Computed values

1. ordered Si0.5Sn0.5 (Fm-3m, cubic): PBEsol D_calc 5.609 g/cc, average nearest-neighbour interatomic distance 2.791 Å, cell length a 5.581 Å, shortest interatomic distance involving Sn 2.791 Å
2. PtTiSe2Te2 (P-3m1, trigonal): PBEsol DOS near EF (about ±0.2 eV) 0.653 states/eV per atom, largest local magnetic moment (spin contribution) 0.000 μB
3. ZnSnN2 (P-6m2), on the lattice of ZnGeN2: r2SCAN DOS near EF (about ±0.2 eV) 0.204 states/eV per atom
4. Al2GaN2Sb (P2_1, monoclinic): HSE06@PBE computed electronic band gap 1.17 eV